Simulation summary

| formula | space group | system | functional | remark | binding energy of interstitial F to the vacancy (positive if they attract, without zero-point energy) [eV] | binding energy of interstitial F to the vacancy (positive if they attract, with zero-point energy from r2SCAN) [eV] |
|---|---|---|---|---|---|---|
| vanadium carbide (VC) | Fm-3m | F at a vacancy trap on the C sublattice, F next to 6 V and 12 C | RPBE on rescaled r²SCAN geometries | not checked against measurements; run without spin, though r2SCAN would give the crystal moments | 2.25 | 2.25 |
| VN | P-6m2 | F trapped at a vacancy of N, F next to 6 V and 8 N | RPBE on rescaled r²SCAN geometries | not checked against measurements | 5.12 | 5.17 |
| iridium monosilicide (IrSi) | Pnma | F at a vacancy trap on the Si sublattice, F next to 4 Ir | PBEsol on rescaled r²SCAN geometries | not checked against measurements | 2.14 | 2.17 |